Crystal & Case & Method & Remark & Excess energy per surface area (mean of both faces, relative to the crystal and free HF and H2O at 0 K) [J/m²] & Energy relative to the bulk monoclinic (P21/c) phase and free HF and H2O at 0 K [meV per cation] & Energy change from the bare film (per O replaced by 2 F, taking up HF and giving off H2O, negative if favorable) [eV] & Magnitude of the difference between its faces' vacuum levels [eV] \\
\hline
unsupported 8-cation-layer HfO2 (001) slab cleaved from the tetragonal P42/nmc phase & 2 oxygen per 25 Å² of each face exchanged for 2 fluorine apiece, indices for lattice parameters 3.6, 3.6 and 5.2 Å & LDA on r2SCAN+rVV10 geometries & not checked against measurements; the film left that phase as it relaxed, and what it became depends on the search & -1.441 & -171.3 & -2.536 & 0.00 \\